First-principles data

formula, space group, system, theory, result
Mn3Co4Al, No. 65, -, PBEsol+DMFT, largest lasting moment of a d shell in the paramagnet 3.154 μB; largest instantaneous moment of a d shell 3.398 μB
YFe2GeP, No. 107, +1.2% [110] uniaxial strain, PBEsol+DMFT, largest lasting moment of a d shell in the paramagnet 0.185 μB; largest instantaneous moment of a d shell 1.698 μB; mass enhancement of the quasiparticles 1.304
Ta2CuCo3Ni2, Cmmm, -, PBEsol+DMFT, largest lasting moment of a d shell in the paramagnet 0.017 μB; largest instantaneous moment of a d shell 1.423 μB; mass enhancement of the quasiparticles 1.141
Fe6PtNi, Fm-3m, +0.75% biaxial strain in the (110) plane, PBEsol+DMFT, largest lasting moment of a d shell in the paramagnet 1.808 μB; largest instantaneous moment of a d shell 2.399 μB; mass enhancement of the quasiparticles 4.126
FeGe2, No. 140, +3% [110]/[001] shear strain, PBEsol+DMFT, largest lasting moment of a d shell in the paramagnet 0.806 μB; largest instantaneous moment of a d shell 1.832 μB; mass enhancement of the quasiparticles 2.289
MoCr2Ge, No. 40, -3% (010) biaxial strain, PBEsol+DMFT, largest lasting moment of a d shell in the paramagnet 0.228 μB; largest instantaneous moment of a d shell 1.979 μB; mass enhancement of the quasiparticles 1.254
SrCuSe2, Cmcm, -, PBEsol+DMFT, largest lasting moment of a d shell in the paramagnet 0.004 μB; largest instantaneous moment of a d shell 0.427 μB; mass enhancement of the quasiparticles 1.006
Na2LiFeH6, P-3m1, -, PBEsol+DMFT, largest lasting moment of a d shell in the paramagnet 1.122 μB; largest instantaneous moment of a d shell 1.611 μB